Simulation summary

At the r2SCAN+rVV10 level, Sr$_5$V$_3$O$_{13}$ (P$\bar{6}$) shows a theoretical density of 4.13 g/cc, a formation energy ΔE$_{cp}$ relative to the most competing phases of 16 meV/atom and an E$_{coh}$ per atom of 6.02 eV/atom.
According to DFT-r2SCAN, Ti$_3$AlC$_4$ (Pm$\bar{3}$m) has a theoretical density of 4.52 g/cc, a formation energy ΔE$_{cp}$ relative to the most competing phases of 233 meV/atom, an E$_{coh}$ per atom of 6.56 eV/atom and a DOS at E$_F$ of 0.35 per eV per atom.
At the r2SCANh level, CuMg$_{30}$AlTi$_8$N$_{32}$ (P1) shows a theoretical density of 3.25 g/cc and a formation energy ΔE$_{cp}$ relative to the most competing phases of 63 meV/atom.
According to DFT-PBEsol, NiPdPb3 (Pnma) has a theoretical density of 11.79 g/cc, a formation energy ΔE$_{cp}$ relative to the most competing phases of 89 meV/atom and a DOS at E$_F$ of 0.45 per eV per atom.
According to DFT-r2SCAN, Na$_2$Ba$_3$Ca$_5$B$_6$N$_{12}$ (P2/m) has a theoretical density of 3.55 g/cc, a formation energy ΔE$_{cp}$ relative to the most competing phases of -13 meV/atom and an E$_{coh}$ per atom of 5.30 eV/atom.
At the DFT-r2SCAN level, SrMg3Pt2 (P6/mmm) shows a theoretical density of 7.12 g/cc, a formation energy ΔE$_{cp}$ relative to the most competing phases of 100 meV/atom, an E$_{coh}$ per atom of 3.72 eV/atom and a DOS at E$_F$ of 0.33 per eV per atom.
At the DFT-r2SCAN level, MgBeB$_8$ (Pmn2$_1$) shows a theoretical density of 2.25 g/cc, a formation energy ΔE$_{cp}$ relative to the most competing phases of 167 meV/atom, an E$_{coh}$ per atom of 5.49 eV/atom and a DOS at E$_F$ of 0.02 per eV per atom.
At the DFT-r2SCAN level, LiSiSe$_2$ (P$\bar{1}$) shows a theoretical density of 3.50 g/cc and an E$_{coh}$ per atom of 3.69 eV/atom.
At the r2SCAN+rVV10 level, YRhO$_3$ (Cmcm) shows a theoretical density of 7.19 g/cc and an E$_{coh}$ per atom of 6.20 eV/atom.
According to DFT-r2SCAN, LiLa3SnTe3 (P21/m) has a theoretical density of 5.65 g/cc, a formation energy ΔE$_{cp}$ relative to the most competing phases of 37 meV/atom, an E$_{coh}$ per atom of 4.44 eV/atom and a DOS at E$_F$ of 0.03 per eV per atom.
According to DFT-r2SCAN, LiMgAl$_2$ (I4/mmm) has a theoretical density of 2.01 g/cc, a formation energy ΔE$_{cp}$ relative to the most competing phases of 38 meV/atom, an E$_{coh}$ per atom of 2.68 eV/atom and a DOS at E$_F$ of 0.31 per eV per atom.
At the DFT-r2SCAN level, LuPuO$_4$ (C2/m) shows a theoretical density of 10.95 g/cc, a formation energy ΔE$_{cp}$ relative to the most competing phases of 19 meV/atom and an E$_{coh}$ per atom of 6.61 eV/atom.
According to DFT-r2SCAN, Ba$_3$C$_{12}$O$_2$ (P$\bar{3}$m1) has a theoretical density of 4.06 g/cc, a formation energy ΔE$_{cp}$ relative to the most competing phases of 41 meV/atom, an E$_{coh}$ per atom of 6.74 eV/atom and a DOS at E$_F$ of 0.21 per eV per atom.
At the DFT-r2SCAN level, Ta4NbC5 (P63/mmc) shows a theoretical density of 13.08 g/cc, a formation energy ΔE$_{cp}$ relative to the most competing phases of 7 meV/atom, an E$_{coh}$ per atom of 8.31 eV/atom and a DOS at E$_F$ of 0.35 per eV per atom.
At the r2SCAN+rVV10 level, Ba$_2$HfS$_4$ (I4/mmm) shows a theoretical density of 5.06 g/cc, a formation energy ΔE$_{cp}$ relative to the most competing phases of 1 meV/atom and an E$_{coh}$ per atom of 5.61 eV/atom.
According to DFT-r2SCAN, La$_2$PdGa (Imma) has a theoretical density of 7.04 g/cc, a formation energy ΔE$_{cp}$ relative to the most competing phases of 13 meV/atom, an E$_{coh}$ per atom of 4.46 eV/atom and a DOS at E$_F$ of 0.69 per eV per atom.
At the DFT-r2SCAN level, Co$_{12}$Al$_{11}$P (C2/m) shows a theoretical density of 6.35 g/cc, a formation energy ΔE$_{cp}$ relative to the most competing phases of 21 meV/atom, an E$_{coh}$ per atom of 4.67 eV/atom and a DOS at E$_F$ of 0.24 per eV per atom.
According to r2SCAN+rVV10, CsMnSe2 (P6222) has a theoretical density of 4.44 g/cc, a formation energy ΔE$_{cp}$ relative to the most competing phases of 88 meV/atom and an E$_{coh}$ per atom of 3.46 eV/atom.
At the r2SCAN+rVV10 level, Ag$_{13}$Te (P$\bar{1}$) shows a theoretical density of 9.81 g/cc, a formation energy ΔE$_{cp}$ relative to the most competing phases of 19 meV/atom, an E$_{coh}$ per atom of 3.12 eV/atom and a DOS at E$_F$ of 0.22 per eV per atom.
According to r2SCAN+rVV10, CaSnN2 (No. 166) has a theoretical density of 5.98 g/cc, a formation energy ΔE$_{cp}$ relative to the most competing phases of -129 meV/atom and an E$_{coh}$ per atom of 4.52 eV/atom.
At the r2SCAN+rVV10 level, PbLa$_3$Sb$_4$S$_{12}$ (P1) shows a theoretical density of 5.05 g/cc, a formation energy ΔE$_{cp}$ relative to the most competing phases of 64 meV/atom, an E$_{coh}$ per atom of 4.33 eV/atom and a DOS at E$_F$ of 0.33 per eV per atom.
At the DFT-PBEsol level, Sc$_2$ON (I4$_1$/amd) shows a theoretical density of 4.56 g/cc, a formation energy ΔE$_{cp}$ relative to the most competing phases of -7 meV/atom and a DOS at E$_F$ of 0.26 per eV per atom.
According to r2SCAN+U, Sr3Ca2V3O13 (P21/m) has a theoretical density of 3.79 g/cc and a formation energy ΔE$_{cp}$ relative to the most competing phases of 29 meV/atom.
At the DFT-r2SCAN level, LaPt2Si (I41/amd) shows a theoretical density of 11.58 g/cc, a formation energy ΔE$_{cp}$ relative to the most competing phases of -31 meV/atom, an E$_{coh}$ per atom of 6.21 eV/atom and a DOS at E$_F$ of 0.53 per eV per atom.